{"compound": "FeSi-type ruthenium monosilicide", "system": "H interstitial, atoms exchanged with reservoirs of the pure elements", "method": "r²SCAN with HSE06 band edges", "remark": "an unsure finite-size correction; not checked against measurements", "midgap formation energy [eV]": 0.74, "equilibrium charge state for a mid-gap Fermi level [e]": 1}
{"compound": "sphalerite zinc telluride", "system": "Y substituting for Zn, optimal growth conditions for doping, Y at -2.62 eV and Zn at 0 eV on a chemical-potential scale where the pure elements are 0", "method": "r²SCAN+rVV10 with HSE06 band edges", "remark": "not checked against measurements", "formation energy (charge +1, Fermi level at VBM) [eV]": 0.56, "formation energy (charge -1, Fermi level at VBM) [eV]": 4.67, "formation energy (charge -2, Fermi level at VBM) [eV]": 7.36, "formation energy (charge -3, Fermi level at VBM) [eV]": 9.92, "midgap formation energy [eV]": 1.72}